DFT results

Calculations on a (110)-oriented surface of ordered Ta0.5Nb0.5W [No. 225] (4.5 Å thick film) with r2SCAN+SOC yield a work function of 4.63 eV.

Calculations on a (100)-oriented surface of Ag7Al [No. 139] (8.1 Å thick film) with PBEsol yield a work function of 4.48 eV.

With PBEsol, we obtain for a (001)-oriented surface of Ni8ZnSi2 [No. 71] (15.8 Å thick film) a work function of 5.06 eV.

With PBEsol, we obtain for a (100)-oriented surface of CaRhSb2 [No. 129] (6.5 Å thick film) a work function of 4.07 eV.